Relaxed structures from a DFT study of an O vacancy near the interface of amorphous Al2O3 on SnO(001)

They can include metastable forms and reference structures, such as a clean host or a free molecule. Learned potentials proposed many of the starting structures, and made any amorphous part.

A reaction's end (Al50HO122Sn48, charge +1), relaxed in r2SCAN+rVV10:
221
Lattice="10.7281 0 0 0 10.7281 0 0 0 28.4067" pbc="T T T"
Sn 7.074 2.02 1.635
Sn 4.556 4.678 1.623
Sn 9.981 4.71 1.611
Sn 7.161 7.463 1.634
Sn 9.691 10.07 1.645
Sn 1.714 1.954 1.678
Sn 1.846 7.375 1.837
Sn 4.283 10.009 1.872
O 8.561 3.394 2.687
O 8.634 6.089 2.703
O 5.622 0.674 2.841
O 3.17 3.313 2.768
O 5.944 6.048 2.79
O 0.346 8.713 2.781
O 0.265 0.658 2.852
O 8.292 0.739 2.896
O 0.495 3.34 2.928
O 5.861 3.358 2.911
O 0.604 6.025 2.934
O 3.264 5.985 2.861
O 5.723 8.717 2.881
O 8.402 8.773 2.944
O 2.935 0.651 3.015
O 3.031 8.647 3.151
Sn 7.287 4.726 3.895
Sn 4.407 2.036 3.977
Sn 9.742 2.04 3.966
Sn 1.891 4.624 3.985
Sn 9.819 7.382 3.967
Sn 7.048 10.11 4.023
Sn 4.546 7.292 4.053
Sn 1.581 10.047 4.081
Sn 4.296 4.445 6.221
Sn 1.758 1.832 6.512
Sn 7.185 2.002 6.52
Sn 10.024 4.579 6.503
Sn 1.811 7.254 6.482
Sn 7.262 7.391 6.533
Sn 9.729 9.929 6.514
Sn 4.388 10.053 6.511
O 3.24 3.191 7.532
H 5.763 5.477 7.523
O 0.368 0.5 7.625
O 5.716 0.741 7.641
O 8.712 3.206 7.637
O 3.321 5.928 7.576
O 8.663 5.896 7.614
O 0.362 8.552 7.602
O 5.717 8.789 7.627
O 8.402 0.576 7.683
O 0.6 3.196 7.737
O 0.625 5.886 7.719
O 3.031 8.63 7.65
O 3.038 0.563 7.807
O 8.434 8.616 7.805
O 6.099 6.275 7.993
Sn 9.894 1.847 8.831
Sn 1.961 4.584 8.804
Sn 9.887 7.226 8.836
Sn 4.41 7.421 8.837
Sn 1.678 9.892 8.823
Sn 7.064 10.035 8.841
Sn 4.409 1.905 8.863
Sn 7.452 4.488 8.879
Sn 1.877 1.802 11.307
Sn 9.994 4.423 11.277
Sn 4.704 4.607 11.336
Sn 1.906 7.219 11.304
Sn 7.138 7.235 11.338
Sn 9.761 9.9 11.296
Sn 7.207 1.863 11.388
Sn 4.409 9.979 11.411
O 0.397 0.47 12.341
O 3.345 3.201 12.312
O 8.666 5.819 12.339
O 0.617 5.813 12.438
O 3.309 5.917 12.427
O 0.375 8.492 12.37
O 8.43 0.442 12.523
O 5.76 0.588 12.517
O 0.642 3.12 12.487
O 8.688 3.141 12.46
O 3.071 8.602 12.55
O 5.763 8.64 12.454
O 3.068 0.557 12.633
O 6.001 3.27 12.57
O 6.001 5.948 12.619
O 8.44 8.471 12.584
Sn 9.897 7.138 13.379
Sn 2.013 4.473 13.548
Sn 9.945 1.818 13.66
Sn 4.516 1.946 13.706
Sn 7.353 4.548 13.692
Sn 4.513 7.258 13.726
Sn 1.699 9.91 13.681
Sn 7.094 9.911 13.683
O 10.497 4.563 15.618
Al 10.414 6.526 15.902
O 1.522 6.261 16.059
O 3.082 8.818 16.398
Al 1.373 4.539 16.559
O 0.107 8.203 16.651
O 8.942 6.062 16.91
O 2.604 3.492 17.028
Al 1.891 7.727 16.953
Al 9.528 4.385 17.095
O 8.884 0.053 17.292
O 0.557 1.643 17.29
O 8.624 2.972 17.554
Al 9.866 9.297 17.629
Al 3.864 9.799 17.576
O 5.809 4.05 17.652
Al 2.185 2.013 17.808
O 3.388 0.716 17.878
Al 9.692 1.529 17.868
O 8.306 8.544 17.952
O 5.646 9.412 17.965
O 0.276 4.716 18.055
Al 7.327 10.222 18.172
Al 6.955 2.982 18.362
Al 8.35 6.852 18.377
O 4.35 6.702 18.476
O 1.713 7.114 18.646
O 6.697 1.24 18.685
O 6.747 6.644 18.906
Al 5.733 5.147 19.01
Al 5.523 7.912 18.969
O 3.04 9.326 19.089
O 10.699 9.442 19.201
Al 0.485 5.925 19.373
O 9.574 1.258 19.588
O 9.444 6.195 19.587
O 2.189 1.951 19.67
Al 3.226 6.168 19.689
Al 3.003 0.286 19.815
O 7.081 4.085 19.791
Al 1.568 8.586 19.926
O 7.668 10.125 19.959
O 1.882 5.021 20.184
O 4.564 5.16 20.427
Al 9.523 10.092 20.443
Al 6.417 0.791 20.459
O 4.551 0.593 20.646
O 5.667 8.406 20.699
Al 2.082 3.315 20.803
O 0.529 7.289 20.776
O 2.978 7.367 21.028
Al 9.965 2.048 21.062
O 1.875 10.011 21.081
O 8.925 8.484 21.306
O 6.232 2.309 21.417
Al 9.396 6.697 21.364
Al 7.211 9.015 21.531
O 0.558 3.069 21.597
Al 7.231 3.901 21.565
O 10.039 0.422 21.821
O 3.547 3.18 21.799
O 8.831 3.165 21.831
O 7.845 5.819 21.894
Al 4.44 7.932 21.906
Al 4.61 1.805 21.96
Al 1.466 6.444 22.079
O 6.843 10.692 22.101
Al 4.325 4.854 22.222
O 10.561 5.602 22.354
O 4.967 6.505 22.736
Al 2.076 9.5 22.741
Al 10.089 3.92 22.93
O 2.609 5.3 22.899
O 6 4.333 23.011
O 3.837 9.226 22.96
Al 6.711 6.353 23.146
O 6.889 8.249 23.099
O 1.47 7.865 23.229
Al 10.482 0.595 23.527
Al 7.374 0.621 23.612
O 4.377 1.089 23.553
O 1.341 10.633 23.843
O 10.474 2.31 23.937
O 7.278 2.276 24.134
O 8.938 10.694 24.129
Al 4.655 9.99 24.344
O 9.099 4.415 24.353
O 3.982 3.685 24.648
Al 2.638 4.835 24.629
Al 5.85 3.363 24.675
O 6.402 10.407 24.827
O 7.129 6.635 24.855
Al 1.431 7.455 24.934
Al 6.92 8.448 24.904
Al 3.718 1.846 25.087
O 1.057 4.309 25.209
O 5.121 8.418 25.265
Al 8.373 2.997 25.431
O 2.874 6.448 25.413
O 10.658 6.732 25.479
Al 0.47 2.551 25.582
O 3.581 10.616 25.622
O 2.081 1.845 25.701
Al 10.077 5.036 25.708
Al 1.662 0.016 25.799
O 1.405 8.924 25.81
O 5.275 2.043 25.89
O 6.963 4.033 25.911
Al 9.08 10.611 25.916
O 10.677 0.601 25.999
O 8.463 8.87 26.04
Al 4.308 7.21 26.299
Al 6.301 0.748 26.424
O 8.005 1.189 26.439
Al 7.051 5.717 26.357
O 9.836 3.333 26.464
Al 9.583 7.561 26.687
O 8.754 5.987 26.886
O 5.537 6.238 27.017
O 3.407 8.244 27.439
Al 3.869 9.998 27.358
Al 1.589 8.697 27.585
O 5.501 10.522 27.603
O 2.123 10.411 27.696
O 10.679 8.149 27.914

A reaction's end (Al50HO122Sn48, charge +1), relaxed in HSE06+D3(BJ):
221
Lattice="10.7281 0 0 0 10.7281 0 0 0 28.4067" pbc="T T T"
Sn 7.149 1.917 1.699
Sn 1.798 1.97 1.75
Sn 4.602 4.553 1.688
Sn 10.017 4.709 1.685
Sn 7.183 7.342 1.696
Sn 9.734 10.082 1.714
Sn 1.849 7.397 1.864
Sn 4.332 9.915 1.881
O 8.63 3.346 2.728
O 5.699 0.516 2.85
O 3.279 5.955 2.797
O 8.653 6.038 2.812
O 0.337 0.718 2.888
O 3.258 3.273 2.926
O 5.962 5.892 2.852
O 5.731 8.565 2.92
O 8.414 8.725 2.933
O 0.367 8.77 2.859
O 3.004 0.59 2.996
O 8.363 0.692 3.014
O 5.943 3.202 2.974
O 0.566 3.395 2.984
O 0.622 6.085 2.985
O 3.046 8.599 3.201
Sn 9.816 2.045 4.014
Sn 7.315 4.617 3.958
Sn 1.941 4.655 4.034
Sn 9.843 7.382 4.016
Sn 7.079 10.006 4.05
Sn 4.499 1.912 4.058
Sn 4.538 7.198 4.054
Sn 1.647 10.056 4.107
Sn 1.834 1.901 6.53
Sn 4.521 4.634 6.469
Sn 9.99 4.619 6.528
Sn 7.202 7.246 6.53
Sn 1.799 7.308 6.52
Sn 4.414 9.896 6.547
Sn 9.771 9.966 6.52
Sn 7.203 1.875 6.566
O 0.399 0.59 7.617
O 8.654 3.261 7.632
O 3.237 5.924 7.57
O 0.39 8.641 7.636
O 5.742 0.519 7.655
O 8.436 0.574 7.748
O 3.371 3.232 7.677
O 0.626 3.274 7.715
O 5.928 5.791 7.694
O 8.614 5.941 7.68
O 0.573 5.966 7.737
O 5.766 8.529 7.652
O 8.454 8.613 7.718
O 3.063 0.545 7.752
H 6.096 3.112 7.84
O 3.077 8.592 7.773
Sn 9.899 1.907 8.811
Sn 1.935 4.602 8.814
Sn 7.347 4.6 8.83
Sn 4.496 7.224 8.818
Sn 9.884 7.293 8.833
Sn 1.706 9.935 8.834
Sn 7.108 9.91 8.835
Sn 4.434 1.779 8.87
Sn 1.878 1.809 11.286
Sn 7.213 1.797 11.348
Sn 4.685 4.506 11.309
Sn 10 4.452 11.257
Sn 1.918 7.227 11.295
Sn 7.149 7.184 11.323
Sn 9.779 9.926 11.294
Sn 4.412 9.874 11.381
O 0.405 0.526 12.322
O 8.671 5.819 12.347
O 8.681 3.138 12.388
O 0.636 3.179 12.432
O 3.335 3.151 12.359
O 0.617 5.869 12.407
O 3.307 5.864 12.362
O 0.372 8.543 12.379
O 5.768 8.523 12.437
O 8.441 0.433 12.542
O 3.078 0.498 12.541
O 5.764 0.469 12.454
O 5.998 3.149 12.542
O 5.999 5.827 12.529
O 8.444 8.456 12.545
O 3.079 8.544 12.593
Sn 9.904 7.154 13.359
Sn 2.004 4.482 13.525
Sn 9.94 1.846 13.622
Sn 7.344 4.479 13.64
Sn 4.529 1.845 13.663
Sn 4.518 7.167 13.69
Sn 1.718 9.916 13.663
Sn 7.095 9.856 13.651
O 10.477 4.578 15.638
Al 10.393 6.537 15.903
O 1.498 6.277 16.067
O 3.062 8.822 16.406
Al 1.347 4.559 16.568
O 0.083 8.219 16.655
O 8.927 6.074 16.918
O 2.559 3.478 16.993
Al 1.863 7.742 16.96
Al 9.519 4.403 17.119
O 8.861 0.061 17.305
O 0.526 1.637 17.309
O 8.616 2.992 17.586
Al 9.845 9.307 17.642
Al 3.841 9.802 17.584
O 5.796 4.055 17.67
Al 2.153 2.015 17.805
O 3.354 0.716 17.879
Al 9.667 1.535 17.89
O 8.287 8.556 17.961
O 5.628 9.423 17.97
O 0.267 4.738 18.069
Al 7.31 10.233 18.187
Al 6.941 2.995 18.385
Al 8.335 6.867 18.382
O 4.339 6.715 18.485
O 1.7 7.131 18.65
O 6.687 1.252 18.699
O 6.732 6.652 18.901
Al 5.715 5.16 19.016
Al 5.513 7.921 18.97
O 3.022 9.34 19.094
O 10.679 9.45 19.208
Al 0.474 5.95 19.381
O 9.556 1.253 19.605
O 9.433 6.217 19.588
O 2.181 1.97 19.664
Al 3.212 6.19 19.694
Al 2.986 0.301 19.811
O 7.053 4.1 19.806
Al 1.554 8.603 19.927
O 7.65 10.134 19.967
O 1.869 5.044 20.188
O 4.54 5.171 20.421
Al 9.507 10.101 20.448
Al 6.396 0.797 20.465
O 4.533 0.614 20.639
O 5.656 8.414 20.695
Al 2.067 3.333 20.795
O 0.518 7.307 20.774
O 2.965 7.384 21.028
Al 9.953 2.046 21.073
O 1.864 10.024 21.075
O 8.906 8.493 21.306
O 6.22 2.312 21.42
Al 9.381 6.71 21.361
Al 7.195 9.027 21.525
O 0.539 3.086 21.573
Al 7.215 3.905 21.57
O 10.031 0.423 21.825
O 3.531 3.193 21.788
O 8.817 3.173 21.816
Al 4.594 1.822 21.95
O 7.837 5.828 21.896
Al 4.431 7.941 21.9
Al 1.457 6.453 22.066
O 6.817 10.698 22.097
Al 4.31 4.865 22.209
O 10.551 5.614 22.333
O 4.956 6.511 22.718
Al 2.066 9.501 22.727
Al 10.078 3.933 22.9
O 2.599 5.312 22.886
O 3.825 9.233 22.949
O 5.98 4.341 22.995
Al 6.695 6.37 23.127
O 6.865 8.26 23.085
O 1.464 7.869 23.217
Al 10.465 0.597 23.535
O 4.361 1.099 23.536
Al 7.345 0.634 23.601
O 1.327 10.633 23.822
O 10.462 2.32 23.9
O 7.26 2.289 24.117
O 8.905 10.705 24.104
O 9.093 4.425 24.323
Al 4.64 10.002 24.325
O 3.964 3.69 24.629
Al 2.627 4.844 24.611
Al 5.83 3.37 24.657
O 7.107 6.651 24.832
O 6.38 10.417 24.812
Al 1.426 7.462 24.918
Al 6.9 8.458 24.885
Al 3.7 1.853 25.065
O 1.046 4.318 25.182
O 5.105 8.436 25.256
Al 8.359 3.02 25.393
O 2.866 6.453 25.395
Al 0.457 2.567 25.537
O 10.654 6.737 25.453
O 3.562 10.628 25.594
O 2.059 1.849 25.669
Al 10.065 5.045 25.676
Al 1.644 0.022 25.766
O 1.397 8.931 25.788
O 10.652 0.599 25.936
O 5.256 2.055 25.866
O 6.949 4.048 25.879
Al 9.049 10.617 25.883
O 8.449 8.875 26.01
Al 7.037 5.731 26.327
Al 4.295 7.22 26.281
Al 6.275 0.759 26.407
O 7.979 1.184 26.424
O 9.823 3.338 26.424
Al 9.577 7.569 26.652
O 8.745 5.997 26.843
O 5.525 6.249 26.99
Al 3.845 10.002 27.322
O 3.385 8.25 27.416
Al 1.571 8.712 27.563
O 5.457 10.555 27.588
O 2.111 10.421 27.671
O 10.667 8.155 27.879

A reaction's end (Al50HO122Sn48, charge +1), relaxed in HSE06+D3(BJ):
221
Lattice="10.7281 0 0 0 10.7281 0 0 0 28.4067" pbc="T T T"
Sn 7.256 1.914 1.702
Sn 1.924 1.996 1.731
Sn 4.659 4.575 1.683
Sn 10.056 4.723 1.665
Sn 7.149 7.351 1.695
Sn 9.741 10.096 1.685
Sn 1.825 7.435 1.838
Sn 4.358 9.955 1.874
O 3.269 6.003 2.732
O 5.791 0.53 2.806
O 0.431 0.736 2.79
O 8.743 3.348 2.77
O 8.632 6.03 2.791
O 6.061 3.214 2.939
O 0.686 3.417 2.903
O 5.95 5.899 2.901
O 5.677 8.566 2.899
O 8.379 8.724 2.9
O 0.329 8.799 2.852
O 3.386 3.318 2.964
O 0.599 6.119 2.955
O 3.095 0.632 3.054
O 8.465 0.692 3.057
O 2.996 8.637 3.183
Sn 9.932 2.044 4
Sn 7.372 4.624 3.957
Sn 1.985 4.696 4.003
Sn 4.508 7.22 4.03
Sn 9.818 7.396 3.993
Sn 4.618 1.941 4.064
Sn 7.116 10.037 4.07
Sn 1.651 10.088 4.071
Sn 1.813 1.806 6.427
Sn 4.608 4.745 6.41
Sn 10.112 4.617 6.466
Sn 7.17 7.256 6.473
Sn 1.749 7.356 6.5
Sn 4.438 9.943 6.511
Sn 9.7 9.988 6.508
Sn 7.234 2.036 6.617
O 0.425 0.621 7.517
O 3.173 5.942 7.532
O 8.566 5.906 7.54
O 5.774 0.542 7.649
O 9.051 3.233 7.643
O 1.029 3.352 7.591
O 5.712 8.594 7.628
O 5.858 5.919 7.655
O 0.508 6.005 7.749
O 3.024 8.649 7.731
O 8.382 8.6 7.689
O 0.312 8.671 7.653
O 3.09 0.649 7.789
O 8.483 0.573 7.847
O 4.021 3.445 8.149
Sn 7.348 4.439 8.636
Sn 4.477 7.268 8.787
Sn 9.765 7.26 8.797
Sn 1.678 9.935 8.817
Sn 7.108 9.914 8.838
Sn 9.965 1.82 8.853
H 4.418 3.957 8.881
Sn 1.879 4.752 8.851
Sn 4.527 1.509 9.063
Sn 10.007 4.436 11.239
Sn 1.949 1.807 11.317
Sn 7.118 7.123 11.311
Sn 1.902 7.235 11.318
Sn 9.796 9.918 11.302
Sn 7.283 1.76 11.367
Sn 4.732 4.476 11.382
Sn 4.41 9.814 11.439
O 0.457 0.527 12.293
O 8.658 5.79 12.334
O 3.305 5.851 12.339
O 5.822 0.414 12.437
O 8.749 3.111 12.413
O 0.705 3.179 12.432
O 0.605 5.881 12.408
O 0.338 8.556 12.412
O 3.415 3.144 12.458
O 8.408 8.421 12.526
O 5.723 8.465 12.499
O 8.5 0.405 12.585
O 3.132 0.476 12.603
O 6.073 3.094 12.554
O 5.99 5.766 12.579
O 3.034 8.515 12.664
Sn 9.874 7.141 13.356
Sn 2.018 4.488 13.54
Sn 10.014 1.832 13.633
Sn 4.606 1.793 13.7
Sn 7.394 4.441 13.66
Sn 4.489 7.129 13.736
Sn 7.117 9.811 13.663
Sn 1.711 9.919 13.703
O 10.458 4.579 15.634
Al 10.372 6.54 15.899
O 1.476 6.282 16.064
O 3.041 8.826 16.396
Al 1.328 4.564 16.562
O 0.062 8.225 16.647
O 8.909 6.076 16.914
O 2.54 3.479 16.981
Al 1.841 7.747 16.956
Al 9.501 4.405 17.115
O 8.841 0.065 17.298
O 0.506 1.639 17.306
O 8.597 2.995 17.58
Al 9.824 9.311 17.636
Al 3.822 9.806 17.576
O 5.775 4.058 17.662
Al 2.134 2.019 17.798
O 3.335 0.721 17.869
Al 9.647 1.538 17.886
O 8.266 8.559 17.953
O 5.607 9.426 17.961
O 0.25 4.74 18.064
Al 7.289 10.236 18.18
Al 6.921 2.998 18.377
Al 8.316 6.87 18.377
O 4.317 6.721 18.476
O 1.678 7.136 18.644
O 6.666 1.255 18.691
O 6.711 6.655 18.892
Al 5.696 5.162 19.009
Al 5.493 7.925 18.963
O 2.999 9.345 19.084
O 10.658 9.454 19.201
Al 0.454 5.953 19.376
O 9.535 1.256 19.6
O 9.414 6.221 19.581
O 2.163 1.975 19.656
Al 3.192 6.196 19.688
Al 2.966 0.305 19.804
O 7.034 4.104 19.798
Al 1.533 8.607 19.921
O 7.629 10.137 19.959
O 1.851 5.048 20.181
O 4.521 5.177 20.413
Al 9.487 10.106 20.442
Al 6.376 0.801 20.457
O 4.513 0.618 20.631
O 5.635 8.418 20.687
Al 2.048 3.337 20.788
O 0.498 7.311 20.769
O 2.945 7.39 21.021
Al 9.934 2.049 21.068
O 1.845 10.028 21.067
O 8.886 8.498 21.299
O 6.199 2.317 21.412
Al 9.361 6.714 21.355
Al 7.175 9.032 21.517
O 0.52 3.091 21.564
Al 7.196 3.909 21.563
O 10.013 0.427 21.82
O 3.512 3.198 21.78
O 8.797 3.177 21.809
Al 4.574 1.826 21.942
O 7.817 5.833 21.888
Al 4.412 7.947 21.894
Al 1.437 6.458 22.061
O 6.797 10.703 22.089
Al 4.29 4.87 22.202
O 10.531 5.618 22.327
O 4.936 6.516 22.711
Al 2.047 9.506 22.721
Al 10.058 3.938 22.893
O 2.58 5.318 22.88
O 3.806 9.239 22.941
O 5.96 4.346 22.988
Al 6.675 6.374 23.12
O 6.844 8.265 23.077
O 1.444 7.875 23.211
Al 10.446 0.601 23.531
O 4.34 1.105 23.529
Al 7.325 0.64 23.593
O 1.308 10.637 23.815
O 10.445 2.326 23.892
O 7.24 2.295 24.11
O 8.885 10.711 24.095
O 9.073 4.429 24.316
Al 4.619 10.009 24.319
Al 5.811 3.376 24.65
O 3.944 3.697 24.622
Al 2.608 4.851 24.605
O 7.087 6.655 24.824
O 6.359 10.424 24.804
Al 1.407 7.468 24.913
Al 6.879 8.463 24.877
Al 3.68 1.86 25.058
O 1.027 4.325 25.175
O 5.085 8.442 25.247
Al 8.339 3.024 25.388
O 2.846 6.46 25.391
O 10.633 6.744 25.446
Al 0.438 2.574 25.528
O 3.544 10.636 25.589
O 2.039 1.855 25.662
Al 10.044 5.051 25.669
Al 1.625 0.027 25.76
O 1.382 8.936 25.784
O 10.631 0.603 25.925
O 5.236 2.062 25.859
O 6.93 4.053 25.872
Al 9.028 10.622 25.874
O 8.426 8.881 26.001
Al 7.016 5.736 26.321
Al 4.276 7.229 26.276
Al 6.255 0.765 26.397
O 7.959 1.191 26.414
O 9.805 3.343 26.417
Al 9.555 7.575 26.643
O 8.725 6.002 26.835
O 5.504 6.254 26.98
Al 3.824 10.014 27.319
O 3.37 8.261 27.413
Al 1.552 8.719 27.561
O 5.439 10.563 27.581
O 2.089 10.43 27.665
O 10.641 8.169 27.869
